When the (101̄0) facet of hexagonal GeNb₃Si₂Ti₃ (P6̄2m) (11.8 Å film) is calculated with SG4 (remark: doubtful: it includes the strain energy of another functional's geometry), the surface formation energy is 2.83 J m-2.
When the (100) facet of tetragonal CuTaTi (P4/nmm) (4.8 Å film) is calculated with PBEsol, the surface formation energy is 2.38 J m-2.
We ran r2SCAN+rVV10 on the (001) facet of cubic Al₂CNb₃ (P4₁32) (5.3 Å film) and found that its surface formation energy is 2.96 J m-2.
We ran r2SCAN on the (110) facet of tetragonal C₂Hf₄N₃Nb (I4mm) (6.8 Å film) and found that its surface formation energy is 1.65 J m-2.
We ran r2SCAN+D3(BJ)-ATM on the (11-20) surface of KNaPH (P3m1) (12.4 Å film) and found that its surface formation energy is 0.48 J m-2.
When the (11-20) surface of Li2BaSrBi2 (P-3m1) (7.4 Å film) is calculated with PET-OMat-S (machine-learned potential), the surface formation energy is 0.51 J m-2.
We ran MS1 on the (110) surface of MgYSc4 (P4/mmm) (9.4 Å film) (remark: doubtful: it includes the strain energy of another functional's geometry) and found that its surface formation energy is 1.07 J m-2.
When the (110) facet of orthorhombic CuSc₂Y (Cmcm) (12.7 Å film) is calculated with mBEEF (remark: doubtful: it includes the strain energy of another functional's geometry), the surface formation energy is 1.34 J m-2.
We ran PBEsol on the (001) facet of orthorhombic AgScSe₂ (P2₁2₁2₁) (13.1 Å film) and found that its surface formation energy is 0.46 J m-2.
We ran r2SCAN on the (100) surface of TiMo8 (I4/mmm) (9.4 Å film) and found that its surface formation energy is 3.63 J m-2.
We ran PBEsol on the (100) facet of orthorhombic MgSe₂TeZn₂ (Imm2) (6.2 Å film) and found that its surface formation energy is 0.38 J m-2.
When the (110) facet of tetragonal Cu₃Ni (P4/mmm) (5.3 Å film) is calculated with MEAM (force field), the surface formation energy is 1.47 J m-2.
We ran r2SCAN on the (010) facet of orthorhombic As₄NiPdSr₂ (Amm2) (11.1 Å film) and found that its surface formation energy is 0.89 J m-2.
When the (110) facet of tetragonal AlO₂Rb (I4̄2d) (7.9 Å film) is calculated with HSE06, the surface formation energy is 1.16 J m-2.
We ran r2SCAN on the (101̄0) facet of trigonal Ga₂GeMn₂ (P3̄m1) (7.1 Å film) (remark: doubtful) and found that its surface formation energy is 1.15 J m-2.
We ran r2SCAN+SOC on the (112̄0) facet of hexagonal C₂Hf₄InSb (P6̄m2) (5.0 Å film) (remark: doubtful: it includes the strain energy of another functional's geometry) and found that its surface formation energy is 2.04 J m-2.
We ran HSE06 on the (010) facet of anticotunnite Mg₂Si (8.3 Å film) (remark: doubtful: it includes the strain energy of another functional's geometry) and found that its surface formation energy is 0.89 J m-2.
We ran PET-OMAD-S (machine-learned potential) on the (110) facet of tetragonal IrLa₂Pd (P4/mmm) (10.1 Å film) and found that its surface formation energy is 0.74 J m-2.
When the (101̄0) facet of hexagonal Co₅Mo (P6̄2m) (3.8 Å film) is calculated with r2SCAN+rVV10, the surface formation energy is 2.99 J m-2.
When the (010) facet of monoclinic BaO₆V₂ (C2/m) (3.7 Å film) is calculated with PBEsol, the surface formation energy is 0.28 J m-2.
When the (101̄0) facet of rhombohedral Mo₆Nb (R3̄) (3.4 Å film) is calculated with PBEsol, the surface formation energy is 3.24 J m-2.
When the (110) surface of RhCu8 (I4/mmm) (10.7 Å film) is calculated with LDA (remark: doubtful: it includes the strain energy of another functional's geometry), the surface formation energy is 2.17 J m-2.
We ran HSE12s on the (110) surface of CoFe (Pm-3m) (4.0 Å film) (remark: doubtful: it includes the strain energy of another functional's geometry) and found that its surface formation energy is 2.56 J m-2.
When the (100) surface of La6ZnIn5 (Cmmm) (8.2 Å film) is calculated with PET-OMat-S (machine-learned potential), the surface formation energy is 0.69 J m-2.
When the (100) surface of HgP2 (Pna21) (14.7 Å film) is calculated with r2SCAN, the surface formation energy is 0.38 J m-2.
When the (100) facet of tetragonal AlFe₂Zn (I4̄m2) (7.2 Å film) is calculated with PBEsol, the surface formation energy is 2.12 J m-2.
When the (100) facet of tetragonal CoGe₂IrLa (I4̄m2) (8.2 Å film) is calculated with HSE06 (remark: doubtful: it includes the strain energy of another functional's geometry), the surface formation energy is 1.59 J m-2.
We ran r2SCAN+rVV10+SOC on the (100) facet of triclinic Cu₅GePt₄ (P1̄) (8.5 Å film) (remark: doubtful: it includes the strain energy of another functional's geometry) and found that its surface formation energy is 2.11 J m-2.
When the (100) surface of Zr3CoBi (P21/m) (13.5 Å film) is calculated with r2SCAN+rVV10, the surface formation energy is 1.32 J m-2.
When the (001) facet of tetragonal Cu₄MnSe₄ (I4̄2m) (22.2 Å film) is calculated with PBEsol, the surface formation energy is 0.68 J m-2.
When the (100) facet of tetragonal Hg₂Mg₃Se₅ (I4̄m2) (4.3 Å film) is calculated with HISS (remark: doubtful: it includes the strain energy of another functional's geometry), the surface formation energy is 0.31 J m-2.
When the (110) surface of Ta5Rh4Pt (P4/mmm) (6.0 Å film) is calculated with r2SCAN+D3(BJ)+SOC (remark: doubtful: it includes the strain energy of another functional's geometry), the surface formation energy is 3.24 J m-2.